First-principles data

Formula; Symmetry; Method; Result
LiCuPu2O2Se2; P-4m2; r²SCAN shifted to the HSE06 gap; "refractive index at long wavelengths 2.75; electronic permittivity 7.54; refractive index at 589 nm 4.07; birefringence at long wavelengths 0.083; birefringence at 589 nm 0.174; onset of direct absorption at 1 per μm 1.96 eV"
(C4H4N2)(C6H2O2F4); P-1; r²SCAN+rVV10 shifted to the HSE06 gap; "refractive index at long wavelengths 1.71; electronic permittivity 2.91; refractive index at 589 nm 1.75; birefringence at long wavelengths 0.331; birefringence at 589 nm 0.366; Abbe number 23"
KFeSeS; C2; r²SCAN+rVV10 shifted to the HSE06 gap; "refractive index at long wavelengths 2.37; electronic permittivity 5.64; refractive index at 589 nm 2.72; birefringence at long wavelengths 0.267; birefringence at 589 nm 0.404; onset of direct absorption at 1 per μm 2.36 eV"
Cs2KCuCl6; Fm-3m; r²SCAN+rVV10 shifted to the HSE06 gap; "refractive index at long wavelengths 1.90; electronic permittivity 3.62; refractive index at 589 nm 2.72; onset of direct absorption at 1 per μm 1.98 eV; theoretical onset above band gap 0.09 eV; onset of direct absorption at 10 per μm 2.07 eV"